FeMn (P4/mmm, #123) / PET-OMat-S (machine-learned potential) / energy relative to the CuPt type structure -37.49 meV/atom